Q: What does GGA-PBEsol give for BrF2Rb [P6_3/mmc, no. 194]?
A: The static relative permittivity is 5.4.

Q: What does r²SCAN give for AlLaLi2O4 [I-42m, no. 121] ((110) in-plane biaxial strain of +2.4%)?
A: The static relative permittivity is 14.4.

Q: What does r²SCAN+D3(BJ)-ATM give for ordered Sr0.25Ca0.75O [Pm-3m, no. 221]?
A: The static relative permittivity is 17.6.

Task: estimate the SG4 result for cubic BaZrO3 [Pm-3m].
Answer: static relative permittivity 71.0
In the lab, BaZrO3 (Pm-3m) shows a static permittivity of 43 (ceramic, at 1 MHz).

Q: What does GGA-PBEsol give for AgAuF6 [P312, no. 149] (remark: doubtful)?
A: The static relative permittivity is 17.8.

Task: estimate the r²SCAN result for C4HfSiZr2 [P3m1, no. 156] (remark: doubtful).
Answer: static relative permittivity 18.9

Task: estimate the GGA-PBEsol result for K2RbS6Sc3 [Cm, no. 8].
Answer: static relative permittivity 14.4

Q: What does GGA-PBEsol give for BaLi2O4Ti [I-42m, no. 121]?
A: The static relative permittivity is 11.4.

Q: What does GGA-PBEsol give for CdCu2S4Ti [I-42m, no. 121] (-1% [100] uniaxial strain) (remark: doubtful)?
A: The static relative permittivity is 14.7.

Q: What does GGA-PBEsol give for CsBeBrCl2 [Cc] (+1.2% uniaxial strain along [100])?
A: The static relative permittivity is 5.4.

Task: estimate the GGA-PBEsol result for Rb2PdAsP [P21/m] (+2.4% biaxial strain in the (001) plane, other dimensions held) (remark: doubtful).
Answer: static relative permittivity 13.6

Task: estimate the GGA-PBEsol result for ZnSiN2 [I-42d] (+2.4% biaxial strain in the (001) plane).
Answer: static relative permittivity 10.1

Q: What does GGA-PBEsol give for Na2TlBiI3Br3 [P1]?
A: The static relative permittivity is 13.2.

Q: What does r²SCAN+D4 give for alpha-boron [R-3m, no. 166] ((0001) in-plane biaxial strain of -2.4%)?
A: The static relative permittivity is 9.2.
Experiment gives unstrained B (phase not stated) a static permittivity of 13 (at 0.5 MHz).

Task: estimate the GGA-PBEsol result for ordered BaSe0.8Te0.2 [Immm, no. 71].
Answer: static relative permittivity 14.1

Q: What does r²SCAN give for yttrium orthoaluminate [Pnma, no. 62] ((001) in-plane biaxial strain of -0.8%)?
A: The static relative permittivity is 16.6.
When unstrained YAlO3 (Pnma) is measured, the static permittivity is 16 (298 K).

Q: What does r²SCAN give for CaMg2Ga2N4 [Cm]?
A: The static relative permittivity is 16.5.

Q: What does r²SCAN give for Cu2F2SSeSr2 [P4mm, no. 99]?
A: The static relative permittivity is 12.4.

Task: estimate the GAM result for CaIO6Tl [P312, no. 149].
Answer: static relative permittivity 12.0

Q: What does GGA-PBEsol give for Ca4Ga5O13Sc [I-4, no. 82] (remark: doubtful: the cells may differ in a second way, such as a distortion that only some of them made, so their differences needn't come from the stated change)?
A: The static relative permittivity is 8.9.

Task: estimate the GGA-PBEsol result for Al2INaS3 [Cm, no. 8] ((001) in-plane biaxial strain of -0.75%).
Answer: static relative permittivity 7.1

Q: What does r²SCAN+D4 give for AlRbS2 [C2/c, no. 15]?
A: The static relative permittivity is 7.0.

Task: estimate the GGA-PBEsol result for InLi2S3SeY [Pm, no. 6] (remark: doubtful).
Answer: static relative permittivity 23.1

Q: What does r²SCAN give for AgAsLi2S4 [I-42m, no. 121] (+4.5% biaxial strain in (100), no Poisson relaxation)?
A: The static relative permittivity is 8.4.

Task: estimate the GGA-PBEsol result for CdMg3SSe2Te [Cm, no. 8].
Answer: static relative permittivity 8.2

Task: estimate the GGA-PBEsol result for CsS3Si [P-1, no. 2].
Answer: static relative permittivity 8.5

Q: What does GGA-PBEsol give for BrI2Li2Na [I4/mmm, no. 139] (P = 3 GPa)?
A: The static relative permittivity is 9.2.

Q: What does GGA-PBEsol give for MgZn2SeTeS [Cm] (remark: doubtful)?
A: The static relative permittivity is 9.8.

Task: estimate the GGA-PBEsol result for Be4CdS2Se3 [R3m, no. 160].
Answer: static relative permittivity 8.4

Task: estimate the r²SCAN result for O7Sc2SiSn [Cm, no. 8].
Answer: static relative permittivity 10.8

Q: What does GGA-PBEsol give for CuH2K [C2/m, no. 12] (+2% [001] uniaxial strain)?
A: The static relative permittivity is 9.8.

Task: estimate the GGA-PBEsol result for ordered Mg0.4Cd0.6Te [I-4m2, no. 119] (remark: doubtful).
Answer: static relative permittivity 10.0